Computed values

## BiNbTa2O10 [#6]
PBE results
ΔEf: -2.2 eV/atom

## cubic strontium stannate [#221]
LDA results
ΔEf: -2.6 eV/atom